| Crystal | Space group | Functional | Result |
|---|---|---|---|
| Mn5Si | Cmmm, no. 65 | r²SCAN | mean Bader charge (Mn) 0.16 e; mean Bader charge (Si) -0.81 e |
| V3P2 | P4/m, no. 83 | r²SCAN | mean Bader charge (V) 0.99 e; mean Bader charge (P) -1.48 e |
| Ba3InSe4Br | I4/mcm | r²SCAN+rVV10 | mean Bader charge (Ba) 1.48 e; mean Bader charge (In) 1.14 e; mean Bader charge (Se) -1.19 e; mean Bader charge (Br) -0.81 e |
| ZnTa4C3 | P63/mmc, no. 194 | r²SCAN | mean Bader charge (Ta) 1.65 e; mean Bader charge (Zn) -0.56 e; mean Bader charge (C) -2.01 e |
| Rh2La3Ge7 | Cmmm, no. 65 | r²SCAN | mean Bader charge (La) 1.50 e; mean Bader charge (Rh) -0.92 e; mean Bader charge (Ge) -0.38 e |
| In2Bi4S9 | P-3c1, no. 165 | r²SCAN+rVV10 | mean Bader charge (Bi) 1.41 e; mean Bader charge (In) 1.46 e; mean Bader charge (S) -0.95 e |
| TlKRb2F6 | C2/m, no. 12 | r²SCAN | mean Bader charge (Rb) 0.91 e; mean Bader charge (K) 0.89 e; mean Bader charge (Tl) 1.91 e; mean Bader charge (F) -0.77 e |
| K4Al3Si3O12 | P-43n | r²SCAN | mean Bader charge (K) 0.81 e; mean Bader charge (Al) 2.59 e; mean Bader charge (Si) 3.34 e; mean Bader charge (O) -1.71 e |
| perovskite TiYO3 | - | r²SCAN+U | mean Bader charge (Y) 2.22 e; mean Bader charge (Ti) 2.03 e; mean Bader charge (O) -1.42 e |
| VMnKTe3 | P21/m, no. 11 | r²SCAN+rVV10 | mean Bader charge (K) 0.80 e; mean Bader charge (Mn) 0.82 e; mean Bader charge (V) 1.18 e; mean Bader charge (Te) -0.93 e |
| AgPbBF6 | P1, no. 1 | r²SCAN+rVV10 | mean Bader charge (Ag) 0.79 e; mean Bader charge (Pb) 1.65 e; mean Bader charge (B) 2.52 e; mean Bader charge (F) -0.83 e |
| Bi2MnHf6 | P-62m, no. 189 | r²SCAN | mean Bader charge (Hf) 0.88 e; mean Bader charge (Mn) -1.90 e; mean Bader charge (Bi) -1.68 e |
| C6H15BrN3NaO3 | P31c, no. 159 | r²SCAN+rVV10 | mean Bader charge (Na) 0.88 e; mean Bader charge (C) 0.44 e; mean Bader charge (O) -1.18 e; mean Bader charge (N) -1.13 e; mean Bader charge (H) 0.27 e; mean Bader charge (Br) -0.72 e |
| MoV2 | I4/mmm, no. 139 | r²SCAN | mean Bader charge (V) 0.40 e; mean Bader charge (Mo) -0.80 e |
| Pd4Pt3Ag2 | C2/m | r²SCAN | mean Bader charge (Pd) 0.06 e; mean Bader charge (Pt) -0.23 e; mean Bader charge (Ag) 0.22 e |
| Mo6NbTa5 | Immm, no. 71 | r²SCAN | mean Bader charge (Ta) 0.55 e; mean Bader charge (Nb) 0.63 e; mean Bader charge (Mo) -0.56 e |
| Ga3Na2Sb3 | Pnma, no. 62 | r²SCAN+rVV10 | mean Bader charge (Na) 0.84 e; mean Bader charge (Ga) 0.16 e; mean Bader charge (Sb) -0.72 e |
| Co4Mn3Cr | I4/mmm, no. 139 | r²SCAN | mean Bader charge (Cr) 0.68 e; mean Bader charge (Mn) 0.43 e; mean Bader charge (Co) -0.50 e |
| C18H24N10O12Zn | P-1, no. 2 | r²SCAN+rVV10 | mean Bader charge (Zn) 1.45 e; mean Bader charge (C) 0.54 e; mean Bader charge (O) -1.27 e; mean Bader charge (N) -0.59 e; mean Bader charge (H) 0.42 e |
| Bi2MnLa6 | P-62m, no. 189 | r²SCAN+rVV10 | mean Bader charge (La) 0.87 e; mean Bader charge (Mn) -1.69 e; mean Bader charge (Bi) -1.76 e |
| Ni2YGeSi | I4mm, no. 107 | r²SCAN | mean Bader charge (Y) 1.74 e; mean Bader charge (Ni) -0.50 e; mean Bader charge (Ge) -0.60 e; mean Bader charge (Si) -0.14 e |
| BiY3Li4Se8 | R-3m, no. 166 | r²SCAN | mean Bader charge (Li) 0.91 e; mean Bader charge (Y) 1.97 e; mean Bader charge (Bi) 1.20 e; mean Bader charge (Se) -1.34 e |
| ZnAu6Ba2Si | Fm-3m, no. 225 | r²SCAN | mean Bader charge (Ba) 1.43 e; mean Bader charge (Au) -0.74 e; mean Bader charge (Zn) 0.42 e; mean Bader charge (Si) 1.17 e |
| ordered YGa0.2Al0.8 | P4/mmm, no. 123 | r²SCAN | mean Bader charge (Y) 1.36 e; mean Bader charge (Ga) -1.44 e; mean Bader charge (Al) -1.34 e |